Compound; Symmetry; Case; Method; Remark; Result
Cd3Zn4O7; R3m, #160; -; GAM; -; calculated highest occupied to lowest unoccupied eigenvalue gap 0.186 eV
ordered In0.25Al0.75P0.75Sb0.25; R3m, #160; Zn at the Al position (next to 4 P), 1 out of 12; DD-RSH-CAM; -; calculated highest occupied to lowest unoccupied eigenvalue gap 0.000 eV
KTcCl3; Cc, #9; S at the Cl position (site 1 of 6), 1 out of 24; DD-RSH-CAM; -; "calculated highest occupied to lowest unoccupied eigenvalue gap 3.450 eV; total spin magnetic moment of the cell 1 μB; largest local magnetic moment (spin contribution) 1.293 μB"
HfZrN2O; I4mm, #107; neutral vacancy on the O sublattice, supercell of 25 atoms; DD-r2SCANH; -; calculated highest occupied to lowest unoccupied eigenvalue gap 1.967 eV
SrRu2O6; P-31m, #162; -; DFT (r2SCAN); -; calculated highest occupied to lowest unoccupied eigenvalue gap 0.000 eV
Mg2Hf2Pt3; R3m, #160; -; DFT (r2SCAN); -; calculated highest occupied to lowest unoccupied eigenvalue gap 0.000 eV
stannite-type Cu2HgSnSe4; -; -; r2SCAN-L; -; calculated highest occupied to lowest unoccupied eigenvalue gap 0.000 eV
Fr2TaSCl5; I4mm, #107; Se at the Cl position (site 1 of 2), 1 out of 20; hybrid DFT (HSE06); -; "calculated highest occupied to lowest unoccupied eigenvalue gap 1.504 eV; total spin magnetic moment of the cell 1 μB; largest local magnetic moment (spin contribution) 0.525 μB"
Ba3Tb2O5Cl2; I4/mmm, #139; -; r2SCAN0; -; "calculated highest occupied to lowest unoccupied eigenvalue gap 4.326 eV; largest local magnetic moment (spin contribution) 5.884 μB"
Zr6CI12; R-3, #148; -; revPBE0; -; calculated highest occupied to lowest unoccupied eigenvalue gap 1.416 eV
Ca3Co2O6; R-3c, #167; Ir at the Co position (site 1 of 2), 1 out of 8; HISS; -; "calculated highest occupied to lowest unoccupied eigenvalue gap 2.084 eV; total spin magnetic moment of the cell 12 μB; largest local magnetic moment (spin contribution) 3.164 μB"
lithium cuprate (Li2CuO2); C2/m, #12; Se at the O position, 1 out of 12; hybrid DFT (HSE06); -; "calculated highest occupied to lowest unoccupied eigenvalue gap 1.975 eV; total spin magnetic moment of the cell 6 μB; largest local magnetic moment (spin contribution) 0.717 μB"
ordered In0.4Al0.6P0.4As0.6; Cm, #8; neutral Al on the P site (next to 4 Al), supercell of 30 atoms; hybrid DFT (HSE06); -; calculated highest occupied to lowest unoccupied eigenvalue gap 0.000 eV
ZrTe5; Cmcm; Br substituting for Te (next to 4 Te and 2 Zr), 1 in 30; HSE06+D3(BJ); -; calculated highest occupied to lowest unoccupied eigenvalue gap 0.000 eV
ordered Cs0.25Rb0.25Li0.5Br; Amm2, #38; S at the Br position (site 2 of 3), 1 out of 16; HISS; -; "calculated highest occupied to lowest unoccupied eigenvalue gap 2.897 eV; total spin magnetic moment of the cell 1 μB; largest local magnetic moment (spin contribution) 0.677 μB"
arsenic telluride (As2Te3); P-1, #2; Bi at the Te position (6-fold site), 1 out of 21; rVV10; -; calculated highest occupied to lowest unoccupied eigenvalue gap 0.000 eV
barium metasilicate (BaSiO3); R-3m, #166; Ni at the Si position (site 1 of 2), x_Ni = 8.33%; DFT-LDA; -; calculated highest occupied to lowest unoccupied eigenvalue gap 1.440 eV
In4Ga3N7; I-4m2, #119; As at the N position (site 1 of 4), x_As = 14.3%; hybrid DFT (HSE06); -; calculated highest occupied to lowest unoccupied eigenvalue gap 0.000 eV
Ba2UNiO6; Fm-3m, #225; Cl at the O position, 1 out of 18; DD-RSH-CAM; -; "calculated highest occupied to lowest unoccupied eigenvalue gap 3.720 eV; total spin magnetic moment of the cell 7 μB; largest local magnetic moment (spin contribution) 1.819 μB"
AuGa5Te8; P-42m, #111; Bi at the Te position (next to 1 Au and 2 Ga), x_Bi = 6.25%; SG4; -; calculated highest occupied to lowest unoccupied eigenvalue gap 0.000 eV
ordered Hf0.5Zr0.5S0.75Se1.25; P1, #1; neutral interstitial Zr, supercell of 48 atoms; optB88-vdW; -; calculated highest occupied to lowest unoccupied eigenvalue gap 0.000 eV
monazite-type BiPO4; P21/c; Mo substituting for P, 1 in 4; PBEsol+U; -; calculated highest occupied to lowest unoccupied eigenvalue gap 1.586 eV
Sc3VO6; R-3, #148; -; hybrid DFT (HSE06); -; "calculated highest occupied to lowest unoccupied eigenvalue gap 2.923 eV; largest local magnetic moment (spin contribution) 1.835 μB"
ilmenite-type magnesium titanate; -; Fe at the Ti position, 1 out of 8; hybrid DFT (HSE06); -; calculated highest occupied to lowest unoccupied eigenvalue gap 2.856 eV
stannite Cu2CdGeSe4; I-42m; Ag substituting for Cd, 1 in 5; WC; -; calculated highest occupied to lowest unoccupied eigenvalue gap 0.000 eV
ordered In0.875Ga0.125Se; P3m1, #156; neutral interstitial Ga, supercell of 48 atoms; rVV10; -; calculated highest occupied to lowest unoccupied eigenvalue gap 0.000 eV
Ca3SiO; Imma, #74; Na at the Ca position (11-fold site), 1 out of 18; PBEsol+D3(BJ); -; calculated highest occupied to lowest unoccupied eigenvalue gap 0.000 eV
Cd7Se6Te; R3m, #160; neutral vacancy on the Cd sublattice (site 7 of 7), supercell of 42 atoms; LAK; -; calculated highest occupied to lowest unoccupied eigenvalue gap 0.000 eV
3C-SiC; F-43m; V substituting for Si, 6.25% V; hybrid DFT (HSE06); -; "calculated highest occupied to lowest unoccupied eigenvalue gap 1.096 eV; total spin magnetic moment of the cell 1 μB; largest local magnetic moment (spin contribution) 1.023 μB"
BaLaNO; Pca2_1, #29; neutral vacancy on the La sublattice, supercell of 32 atoms; DFT (r2SCAN); -; calculated highest occupied to lowest unoccupied eigenvalue gap 0.402 eV
Pb3SnSe3Te; Amm2; neutral Te-on-Se antisite (next to 5 Pb and 1 Sn), 32-atom cell; DFT (r2SCAN); doubtful: the cells may differ in a second way, such as a distortion that only some of them made, so their differences needn't come from the stated change; calculated highest occupied to lowest unoccupied eigenvalue gap 0.144 eV
K3Nb2BiO9; P-3m1, #164; S at the O position (next to 2 Nb), 1 out of 18; DD-RSH-CAM; -; calculated highest occupied to lowest unoccupied eigenvalue gap 1.300 eV